amorphous Si3N4 surface with 4.3 NH2 nm⁻² and 4.3 NH nm⁻², reaction N-H* + MoCl5 → N-MoCl4* + HCl at a full inhibitor layer of phenol (bound by phenol → C6H5O* + H*; 1.7 per nm²), less one molecule per cell,, 1.16 nm² surface unit cell / r2SCAN+rVV10 (remark: one patch of a glass that a learned potential made; the slab has a lower form) / QTAIM charge of the reacting N atom at the transition state -1.52 e / QTAIM charge of the reacting H atom at the transition state 0.47 e / QTAIM charge of the reacting Mo atom at the transition state 2.11 e / QTAIM charge of the reacting Cl atom at the transition state -0.68 e
bare TiN(100) slab, reaction C4H4N* + H2 → pyrrole + H* at a full inhibitor layer of pyrrole (bound by pyrrole → C4H4N* + ½ H2; 3.9 per nm²), 1.78 nm² surface unit cell / r2SCAN+rVV10 / QTAIM charge of the reacting N atom at the transition state -1.24 e / QTAIM charge of the reacting C atom at the transition state 0.26 e